DFT results

Compound; Space group; System; Theory; Remark; Result
near-interface Si dangling bond (back bonds: 2 N, 1 O) in Si4O5N2 on Si(001); -; 1.9 Å into the amorphous Si4O5N2 from interface 1, total charge 0, reaction: Si-H + HF → Si-F + H2; r2SCAN+rVV10 + transition-state theory with a kT/h prefactor; "one path at one site in one model; not checked against measurements"; "lg(kf/s⁻¹), ZPE-corrected, at 125 °C -6.0; lg(kf/s⁻¹), ZPE-corrected, at 400 °C 2.0; log10(k_reverse [s⁻¹]) at 125 °C, incl. ZPE -22.1; log10(k_reverse [s⁻¹]) at 400 °C, incl. ZPE -7.6"
CH3N(CH2)CH3* + O* → CH3N(CH)CH3* + OH* step on the (110) surface of W; -; -; r2SCAN+rVV10//rev-vdW-DF2; not checked against measurements; ΔEr (each adsorbed species calculated separately) 0.81 eV
glassy InGaZnO4; -; "In atom (neighbours O at 2.06, 2.10, 2.18, 2.22 and 2.26 Å; nearest metal Zn at 3.11 Å; 4.61 Å from the defect) at an O vacancy (charge +1; the missing O was bonded to 3 In and 1 Zn; nearest metals Zn at 1.8 Å, In at 2.0 Å, In at 2.3 Å, In at 2.5 Å and Ga at 3.6 Å)"; r²SCAN; "not checked against measurements; a learned potential made the glass; this method's Ga and In couplings were 30 to 70% too small in two measured radicals; the isotropic part lacks core polarization; this form is never the stable one in HSE06"; "isotropic hyperfine constant A_iso of ¹¹⁵In 158 MHz; ¹¹⁵In hyperfine coupling tensor principal component (smallest in magnitude) 155 MHz; principal ¹¹⁵In hyperfine coupling constant of intermediate magnitude 156 MHz; strongest principal hyperfine coupling to the indium-115 nucleus 164 MHz"
bare Cu(111) slab; -; "reaction Hf(NMe2)4 → C8H23HfN4* + H* (by C-H scission; Hf(NMe2)4 = tetrakis(dimethylamido)hafnium) at a full inhibitor layer of iodoethane (bound by EtI → C2H5* + I*; 2.7 per nm²), less one molecule per cell,, surface cell area 1.48 nm²"; r2SCAN+rVV10; "not checked against measurements; an unconfirmed saddle"; "ETS relative to the separated reactants -0.42 eV; reaction barrier from the adsorbed state 0.68 eV"
wurtzite Al0.67Sc0.33N with Be on 8.33% of the cation sites and O on 8.33% of the anion sites; -; unstressed single-domain crystal, disorder represented by a single Al28Sc16Be4N44O4 quasirandom cell; HSE06; "the same calculation in r2SCAN+rVV10 missed its lab check; functionals disagree widely"; d33,f (clamped film, along c) 12.83 pm/V
a-InGaZnO (In:Ga:Zn = 1:1:4); -; "Zn atom (bonded to 4 O; 3.40 Å from the defect) at an O vacancy (charge +2; the missing O was bonded to 1 In and 3 Zn; nearest metals Zn at 2.4 Å, Zn at 2.4 Å, Zn at 2.4 Å, In at 2.6 Å and Zn at 3.1 Å)"; r²SCAN; "not checked against measurements; a learned potential made the glass; includes a lasting rearrangement of the glass; without the cell's charged background, about 0.2 eV higher per unit of positive charge; with the core hole its sign may differ"; "initial-state Zn 1s binding energy relative to the average for zinc in the defect-free film -0.01 eV; ΔEB(Zn 1s, initial state) with respect to the same site in the defect-free cell 0.20 eV"
reaction Hf(N(CH3)2)(NH3)* → Hf(N(CH3)2)* + NH3* on Hf/N-terminated HfN(100); -; -; rev-vdW-DF2; "this method puts whole depositions too far uphill; the program warned about an electronic state"; ΔEr (each adsorbed species calculated separately) 0.10 eV
amorphous Al2O3 with 7.2 OH/nm²; -; "Mo(CO)6 adsorbed on a full inhibitor layer of (dimethylamino)dimethyl(octyl)silane (bound by SiMe2(nOct)(NMe2) + H* → SiC10H23* + C2H7N; 2.7 per nm²), in-plane cell area 1.11 nm², pressure of the gas 10 Pa"; transition-state theory on optB88-vdW//r2SCAN+rVV10; "not checked against measurements; one patch of a glass that a learned potential made; the slab has a lower form; with estimated vibrations"; lg θeq for molecular adsorption at 250 °C, with no reactions considered -3.2
pair of neutral In and Hf atoms in vacuum; -; lowest-energy state found, with respect to the isolated atoms; scalar-relativistic PBE0; "not checked against measurements; lacks spin-orbit coupling, which matters here"; "potential energy of interaction with the atoms 1.1 Å apart 169.2 eV; potential energy of interaction with the atoms 1.2 Å apart 111.3 eV; potential energy of interaction with the atoms 1.3 Å apart 74.10 eV; potential energy of interaction with the atoms 1.4 Å apart 49.84 eV; potential energy of interaction with the atoms 1.5 Å apart 33.81 eV; potential energy of interaction with the atoms 1.6 Å apart 22.88 eV"
amorphous In-Ga-Zn oxide (In:Ga:Zn = 10:1:1); -; "In atom (bonded to 6 O; to 5 O without the defect; 3.64 Å from the defect) at an O vacancy (charge 0; the missing O was bonded to 3 In; nearest metals In at 1.3 Å, In at 1.9 Å, In at 2.5 Å, In at 3.6 Å and In at 3.6 Å)"; HSE06 on r2SCAN geometries; "such values missed their lab check, which had only other elements; a learned potential made the glass; includes a lasting rearrangement of the glass"; indium-115 quadrupolar coupling C_Q -286 MHz
tetragonal SrTiO3; I4/mcm; vacancy of O next to a vacancy of Ti, charge -1, spin 1/2, on the O site with 4 Sr and 2 Ti at a mean 2.49 Å, about C1 symmetry, nucleus: Sr with 11 O at 2.49 to 2.92 Å, 2.49 Å from the atom with the most spin; HSE06; "this charge is never the stable one; some of the distortion may be the host's own; the isotropic part lacks core polarization"; "strontium-87 hyperfine tensor eigenvalue closest to zero 2.70 MHz; ⁸⁷Sr principal hyperfine coupling constant of intermediate magnitude 3.48 MHz; ⁸⁷Sr hyperfine principal component Azz (largest in magnitude) 3.63 MHz"
Zr5Pd9P7; Amm2, #38; structure optimized with r2SCAN, axes chosen so that b > c > a; r2SCAN with spin–orbit coupling; -; "Sharvin conductance per unit area through the (001) plane 0.146 ×10¹⁵ S/m²; Sharvin conductance per unit area through the (100) plane 0.129 ×10¹⁵ S/m²; Sharvin conductance per unit area through the (010) plane 0.0947 ×10¹⁵ S/m²; Sharvin conductance per unit area through the (110) plane 0.129 ×10¹⁵ S/m²; Sharvin conductance per unit area through the (101) plane 0.145 ×10¹⁵ S/m²; Sharvin conductance per unit area through the (011) plane 0.145 ×10¹⁵ S/m²"